DFT results

| Formula | Symmetry | Case | Method | Remark | Calculated band gap [eV] | observed |
|---|---|---|---|---|---|---|
| C6H15N3O7 | P21 | P = 1 GPa | rVV10 | - | 3.59 | - |
| cubic indium digermanate | - | -1.2% strain applied along the [110] axis | HSE06 | - | 3.21 | unstrained In2Ge2O7 (C2/m): band gap 4.43 eV |
| Pb2ZnSnS4 | Pmm2 | - | revPBE0 | doubtful | 0.90 | - |
| oxygen | I4/mmm | - | TPSS | - | 0.00 | - |